DFT results

Task: estimate the MS-PBEl result for BaSr₃H₄P₄ (No. 44).
Answer: hole effective mass (harmonic mean over directions) 0.544 m_e

Task: estimate the TASK result for SrGeSSe (No. 123).
Answer: hole effective mass (harmonic mean over directions) 0.123 m_e

Task: estimate the rMS-RPBEl result for CsRbPb₂I₆ (No. 31) (remark: doubtful).
Answer: hole effective mass (harmonic mean over directions) 1.784 m_e

Q: What does r2SCAN meta-GGA give for SrCaZnBi2 (Cmc21)?
A: The hole effective mass (harmonic mean over directions) is 0.162 m_e and the ω_max(Γ) of the simulation cell is 223.7 cm-1.

Q: What does MS1 give for CsAg2Br3 (Immm)?
A: The hole effective mass (harmonic mean over directions) is 0.892 m_e.

Q: What does DFT (PBEsol) give for Mg2ZnHg3Se3Te3 (Cm) (remark: doubtful: the gap is so narrow that the bands may be inverted)?
A: The hole effective mass (harmonic mean over directions) is 0.083 m_e.

Task: estimate the r2SCAN meta-GGA result for Tl2TeS4 (I4/m) (remark: doubtful).
Answer: hole effective mass (harmonic mean over directions) 2.033 m_e

Q: What does rev-vdW-DF2 give for CuCd₂AlS₄ (No. 82)?
A: The hole effective mass (harmonic mean over directions) is 0.437 m_e, the single-crystal elastic constant C11 is 86.29 GPa, the single-crystal elastic constant C12 is 58.27 GPa, the single-crystal elastic constant C13 is 56.11 GPa and the single-crystal elastic constant C33 is 79.58 GPa.

Q: What does r2SCAN meta-GGA give for KRhS₂ (No. 166)?
A: The hole effective mass (harmonic mean over directions) is 1.240 m_e.

Task: estimate the DFT (PBEsol) result for MnZrF₆ (No. 148) (remark: doubtful).
Answer: hole effective mass (harmonic mean over directions) 1.757 m_e

Q: What does r2SCAN meta-GGA give for YAlO₃ (No. 26) (remark: doubtful)?
A: The hole effective mass (harmonic mean over directions) is 1.494 m_e.

Task: estimate the r2SCAN meta-GGA result for Sb₂GeO₅ (No. 36) (remark: doubtful).
Answer: hole effective mass (harmonic mean over directions) 1.859 m_e

Q: What does DFT-LDA give for Cs₂HOCl (No. 11) (remark: doubtful)?
A: The hole effective mass (harmonic mean over directions) is 3.641 m_e.

Task: estimate the HSE06 hybrid DFT result for Na₂PdF₃Br (No. 38) (remark: doubtful).
Answer: hole effective mass (harmonic mean over directions) 0.871 m_e

Q: What does mBJ give for CaMgIn₂I₆ (No. 6)?
A: The hole effective mass (harmonic mean over directions) is 0.814 m_e.

Q: What does DFT (PBEsol) give for ordered Sr₀.₂₅Ba₀.₇₅S (No. 123)?
A: The hole effective mass (harmonic mean over directions) is 0.541 m_e, the polycrystalline shear modulus in the Voigt-Reuss-Hill approximation is 27.40 GPa, the Hill-averaged Young's modulus is 69.01 GPa, the single-crystal elastic constant C11 is 82.11 GPa and the single-crystal elastic constant C12 is 43.42 GPa.

Task: estimate the DFT (PBEsol) result for Cs₄Mg₂Zn₂As₃P (No. 42) (remark: doubtful).
Answer: hole effective mass (harmonic mean over directions) 0.541 m_e

Task: estimate the DFT-LDA result for Ag₃GaP₂O₈ (No. 12) (remark: doubtful).
Answer: hole effective mass (harmonic mean over directions) 2.946 m_e

Task: estimate the AM05 result for SrYAgS₂Se (No. 63).
Answer: hole effective mass (harmonic mean over directions) 0.537 m_e

Q: What does DFT-LDA give for SnGe₃Se₂STe (No. 6)?
A: The hole effective mass (harmonic mean over directions) is 0.559 m_e.

Q: What does DFT (PBEsol) give for RbSrH₂F (No. 123)?
A: The hole effective mass (harmonic mean over directions) is 0.760 m_e, the polycrystalline shear modulus in the Voigt-Reuss-Hill approximation is 16.59 GPa, the Hill-averaged Young's modulus is 41.20 GPa, the single-crystal elastic constant C11 is 48.81 GPa and the single-crystal elastic constant C12 is 5.49 GPa.

Q: What does TASK give for Zn₂SeCl₂ (No. 164) (remark: doubtful)?
A: The hole effective mass (harmonic mean over directions) is 0.458 m_e.

Task: estimate the TASK result for AuAlS₂ (No. 122).
Answer: hole effective mass (harmonic mean over directions) 1.126 m_e

Q: What does TASK give for BaCaSn₂O₆ (No. 44) (remark: doubtful)?
A: The hole effective mass (harmonic mean over directions) is 2.007 m_e.